Simulation summary

PBEsol predicts that Ta2Zn [Fmmm] has an electronic DOS in a window of about ±0.2 eV centered on the Fermi energy of 0.789 states/eV per atom and a mean Fermi speed of 4.534 10⁵ m/s.
HSE06 predicts that NaTiSe4 [#14] (+1% (010) biaxial strain) has a longest center-to-vertex distance in the Na coordination polyhedron of 3.649 Å and a (010) out-of-plane strain of -0.838 %.